Simulation summary

Crystal & Space group & Case & Method & Site-averaged isomer shift δ$_{IS}$ (rel. to Ir metal) [mm/s] \\
\hline
Y$_{2}$RhIr$_{3}$Ge$_{4}$ (yttrium rhodium iridium germanide) & #115 & 193Ir Mössbauer resonance & r2SCAN & 0.45 \\
Ti-Ir-Al compound Ti$_{4}$Ir$_{5}$Al & #123 & 193Ir Mössbauer resonance & r2SCAN & 1.04 \\